Calculated properties

B at a subsurface interstitial site of Al(111), B areal density 2.0 nm⁻², energetically preferred site in the top 2.15 Å of the solid by rev-vdW-DF2 => B height above the topmost atoms of the clean surface -1.17 Å, shortest B–Al distance 2.15 Å, AIM atomic charge q_B -3.23 e
B in place of one Al atom in the top plane of the Al/Ru-terminated RuAl(110) surface by rev-vdW-DF2 => B height above the topmost atoms of the clean surface -0.56 Å, B displacement from the ideal lattice site 0.73 Å, shortest B–Ru distance 2.14 Å, shortest B–Al distance 2.36 Å, AIM atomic charge q_B -0.17 e, largest atomic displacement in the host lattice 0.22 Å
substitutional B on the Si site 3.5 Å below the Ni-terminated δ-Ni$_{2}$Si(100) surface, b < a < c setting by rev-vdW-DF2 => B height above the topmost atoms of the clean surface -3.74 Å, B displacement from the ideal lattice site 0.26 Å, shortest B–Ni distance 2.02 Å, AIM atomic charge q_B -0.08 e, largest atomic displacement in the host lattice 0.47 Å
B in place of one Si atom in the top plane of the Si/Ti-terminated C54-TiSi2(131) surface, boron atom shifts off its nominal site on relaxing, crystal axes a < b < c by rev-vdW-DF2 => B height above the topmost atoms of the clean surface -1.12 Å, B displacement from the ideal lattice site 1.35 Å, shortest B–Si distance 2.02 Å, shortest B–Ti distance 2.41 Å, AIM atomic charge q_B -1.59 e, largest atomic displacement in the host lattice 0.25 Å
B_W defect 1.5 Å below the W(100) surface, B does not stay on-site when relaxed by rev-vdW-DF2 => B height above the topmost atoms of the clean surface -2.34 Å, B displacement from the ideal lattice site 0.86 Å, shortest B–W distance 2.29 Å, AIM atomic charge q_B -0.83 e, largest atomic displacement in the host lattice 1.06 Å
the transition state for diffusion of B into the stepped Mo(321) surface, 1.8 B atoms/nm², between its most stable site up to 2.15 Å deep and that 2.15 to 4.3 Å deep by rev-vdW-DF2 => B height above the topmost atoms of the clean surface -3.86 Å, shortest B–Mo distance 2.04 Å, AIM atomic charge q_B -0.74 e
saddle point for B migration into the Co/Si-terminated (100) surface of CoSi, boron coverage 1.3 nm⁻², connecting the most favorable sites on the surface and at most 2.15 Å beneath it by rev-vdW-DF2 => B height above the topmost atoms of the clean surface -0.15 Å, shortest B–Co distance 1.82 Å, shortest B–Si distance 2.03 Å, AIM atomic charge q_B -0.75 e
NiAl(110) slab with one B atom substituted at the Ni site 2.1 Å below its Al/Ni-terminated surface, B does not stay on-site when relaxed by rev-vdW-DF2 => B height above the topmost atoms of the clean surface -1.29 Å, B displacement from the ideal lattice site 1.10 Å, shortest B–Ni distance 2.14 Å, shortest B–Al distance 2.22 Å, AIM atomic charge q_B -1.03 e, largest atomic displacement in the host lattice 0.74 Å